[optB88-vdW//rev-vdW-DF2] surface reaction CH2CHO(ads) + O(ads) → CH2CO(ads) + OH(ads) on Mo(110) (remark: the same calculation in rev-vdW-DF2 missed its lab check): activation barrier from the separately adsorbed reactants = 1.66 eV
[optB88-vdW//rev-vdW-DF2] reaction Ru(cymene)(tmm)* + O* → Ru(cymene)* + CH2C(CH2)CH2O* on Ru(0001), cymene: p-cymene, tmm: trimethylenemethane (remark: the same calculation in rev-vdW-DF2 missed its lab check; the path may rise further; only an estimate, as no saddle converged): activation barrier from the separately adsorbed reactants = 1.02 eV